{"formula": "GeO2 film on the Ge(001) substrate in model 2", "case": "model's 80 Ge atoms bonded to four Ge in the Ge in a stack", "xc": "PBEsol on HSE06 geometries", "remark": "atoms' shifts narrowly missed their lab check; one small model of the interface", "average initial-state Ge 2p core-level shift relative to the mean binding energy inside the germanium [eV]": -0.01, "lowest initial-state contribution to the Ge 2p chemical shift from the mean peak position inside the germanium [eV]": -0.22, "max. initial-state Ge 2p BE shift (vs. mean BE in the Ge interior) [eV]": 0.11}
{"formula": "bare Cu(111) versus amorphous Ta2O5 with 4.7 OH per nm²", "case": "initial uptake of dichlorobis(cyclopentadienyl)hafnium with no inhibitor, precursor at 10 Pa", "xc": "transition-state theory on rev-vdW-DF2//r²SCAN+rVV10 (no better than guessing on published processes)", "remark": "this method missed its lab check on sticking probabilities; first steps on ideal surfaces, not a film's selectivity; one patch of a glass that a learned potential made; the limits are for a further step that takes 1 s or no time; the slab has a lower form; this approach missed its lab check on selectivity; uptake on Cu(111) may be too high", "lower bound on log10 of the ratio of uptake rates, Cu(111) to Ta2O5, at 150 °C": -10.1, "lower bound on log10 of the ratio of uptake rates, Cu(111) to Ta2O5, at 250 °C": -9.8, "lower bound on log10 of the ratio of uptake rates, Cu(111) to Ta2O5, at 350 °C": -8.0, "log10(uptake rate on Cu(111) / uptake rate on Ta2O5) at 150 °C, upper limit": -3.2, "log10(uptake rate on Cu(111) / uptake rate on Ta2O5) at 250 °C, upper limit": -2.7, "log10(uptake rate on Cu(111) / uptake rate on Ta2O5) at 350 °C, upper limit": -2.0}